barium gallium silicide BaGa$_2$Si$_4$ [Fddd], (011) surface / r2SCAN / surface energy 0.67 J/m²
potassium lithium zinc arsenide KLiZn$_2$As$_2$ [P$\bar{3}$m1], (11$\bar{2}$0) surface / r2SCAN+rVV10 / surface energy 0.60 J/m²